Q: What does r2SCAN give for BeTe (F-43m)?
A: The ρ is 5.01 g cm⁻³, the E$_{hull}$ (compound itself excluded from the hull) is -465 meV per atom and the cohesive energy of the solid is 3.50 eV atom⁻¹.
Experiment gives it a density of 5.1 g/cm³ (zincblende) and a cohesive energy of 661 kJ/mol (heats of formation).

Task: estimate the r2SCAN result for BaAgSeF (P4/nmm).
Answer: incompressibility 53 GPa

Task: estimate the Boltzmann equation in r²SCAN result for BeSnP$_2$ (I$\bar{4}$2d) (temperature: 300).
Answer: average lattice thermal conductivity at 300 K (r2SCAN) 35.7 W m⁻¹ K⁻¹, lattice thermal conductivity along the least conductive direction at 300 K (BTE, r2SCAN) 33.20 W m⁻¹ K⁻¹, highest-to-lowest directional ratio of lattice thermal conductivity κ$_l$ at 300 K obtained by solving the BTE with r2SCAN force constants 1.11, average relative linewidth ⟨Γ/ω⟩ at 300 K from the r2SCAN phonon Boltzmann equation 0.28 % and wave-like tunneling fraction of the lattice thermal conductivity at 300 K from the Boltzmann transport equation with r2SCAN 0.40 %

Task: estimate the an independent-particle absorption spectrum (r²SCAN, shifted to HSE06's gap) result for Cu4Mg2HfTiO8 (C2) (gap: HSE06, wavelength: 589, thickness: 500).
Answer: theoretical absorption onset relative to the band gap 0.08 eV, refractive index at a wavelength of 589 nm 2.41 and Δn(589 nm) 0.149

Task: estimate the r2SCAN result for MnNiSn (111) (F$\bar{4}$3m).
Answer: surface energy per unit area 1.22 J/m²

Task: estimate the r2SCAN result for MgZr2S4 (Fd-3m).
Answer: incompressibility 87 GPa

Q: What does r²SCAN+U give for Mg2NiO3 (P-3m1) (temperature: 300)?
A: The 4-phonon to total scattering rate ratio τ$_{4ph}$⁻¹/τ$_{tot}$⁻¹ for heat-carrying modes (phonon BTE, r2SCAN+U, 300 K) is 6.1 %, the phonon mean free path at 50% cumulative lattice thermal conductivity at 300 K (BTE, r2SCAN+U) is 38.8 nm and the increase in κ$_L$ for isotopically pure versus natural material at 300 K in r2SCAN+U is 6.8 %.

Task: estimate the r²SCAN, from the optical spectrum result for Y$_3$GeSi$_5$ (P$\bar{6}$2m).
Answer: ω$_p$,intra 6.41 eV